Simulation summary

r2SCAN+rVV10 run on m-ZrO₂ (1̄11) slab in vacuum (P21/c, 6 cation layers), bare, doped with 2 Sm for Zr and 1 O vacancy per 44 Å² cell, dopants in the outermost cation layer (remark: not checked against measurements) finished: average effective coordination number (ECN) of samarium atoms = 5.45, avg. bond length (Sm) = 2.304 Å, avg. Sm partial charge (Bader) = 2.13 e, shortest Sm–Sm distance = 3.56 Å, minimum Sm–oxygen vacancy separation = 2.09 Å, mean per-bond change in bond vector at large distances from the dopants = 0.01 Å